Calculated properties

Mn1 S2 in Pnma, No. 62 | PET-OMat-S (machine-learned potential) (remark: doubtful: it relaxed to a cell whose proportions differ from the given one's by over 8%) | enthalpy of formation: -0.52 eV atom⁻¹ [experimental value: Mn1 S2 (hauerite, Pa-3): formation enthalpy -223.8 kJ/mol (298 K)]
Al3 Lu1 O6 in R3, No. 146, +2.25% biaxial strain in the (11-20) plane | SevenNet-l3i5 (machine-learned potential) | strain-induced change in total energy: 9.711 meV per atom | avg. in-plane stress (+ = tension): 6.855 GPa
Al1 N2 Sc1 in C2/m, No. 12 | SevenNet-l3i5 (machine-learned potential) | enthalpy of formation: -1.51 eV atom⁻¹
Al1 Ga1 Sb2 in P-4m2, No. 115, on the lattice of GaAlBi2 | PET-MAD-S 1.6 (machine-learned potential) | K_0: 33 GPa
Hg2 S1 Te1 in P3m1, No. 156, -0.5% biaxial strain in the (0001) plane | PET-OMat-S (machine-learned potential) | lowest optical phonon frequency at Γ (imaginary shown as negative): 24.72 cm-1
Mo1 W1 in Ama2, No. 40 | SCAN | cell volume per atom: 15.8 Å³/atom
Mo1 Re1 S4, freestanding sheet, +1% biaxial strain in its plane | WC | theoretical energy band gap: 0.00 eV
Ge1 Mg2 O6 Si1 in R3, No. 146 | GGA-PBE | conduction-band effective mass: 0.39 mₑ